Computed values

r2SCAN with HSE06 band edges run on CuNbO3 in P21/c, F dopant on an O site, 4e position (0.25, 0.62, 0.01), grown under conditions most conducive to this defect (remark: further charges may be stable) finished: midgap formation energy = 0.51 eV
r²SCAN run on Sr3CuN2 in C2/c finished: ΔEf = -0.52 eV atom⁻¹
r²SCAN run on AgH3C5O3S in P-1, for T = 300 K finished: lattice contribution to the thermal conductivity along a within one grain of size 100 nm = 0.53 W/(m K), lattice thermal conductivity along the b axis within a single 100 nm grain = 0.78 W/(m K), phonon thermal conductivity in the c direction inside one 100 nm grain = 0.96 W/(m K)
r2SCAN with HSE06 band edges run on AgSnO(AsO4) in C2/c, Al dopant on a Sn site, in equilibrium with the host's decomposition products (remark: further charges may be stable) finished: defect formation energy at the valence band maximum (q = 0) = 1.14 eV
r2SCAN+rVV10 run on YTeS in Immm finished: visible light transmission (VLT) through a 10 nm film = 67 %
r2SCAN+U run on Sm2Co(SO4)2(TeO3)2 in P-1, for T = 300 K finished: frequency at 50% cumulative lattice thermal conductivity = 40 cm-1, frequency at 90% cumulative lattice thermal conductivity = 154 cm-1
r²SCAN run on Ba4Ag3Au in Pm finished: electric field gradient (EFG) Vzz at gold nuclei = 13.3 ×10²¹ V/m², ηQ(Au) = 0.43, magnitude of e²qQ/h at the Au site = 176 MHz, highest-frequency Au NQR line = 90.7 MHz
HSE06 run on yttrium scandate in P63cm, Sc self-interstitial (remark: further charges may be stable) finished: E_CBM - E(2+/+) = 0.86 eV